First-principles data

With PBEsol, we obtain for Au on Zn's site in ZnInGaO4 [R3m] (ordered model, charge +1) (remark: its small supercell probably lowers the symmetry) a d(Au–O) to the closest O atom of 2.02 Å, a bond-stretching force constant k between Au and its nearest O neighbor of 11.9 eV/Å², a gold–oxygen separation for the 2nd through 4th closest neighboring oxygen atoms of 2.04 Å, a radial force constant kr between Au and each of the 2nd to 4th closest neighbouring O atoms of 10.4 eV/Å², a d(Au–O) for the 5th nearest O atom of 2.49 Å and a bond-stretching force constant k between Au and its 5th closest O atom of 1.2 eV/Å².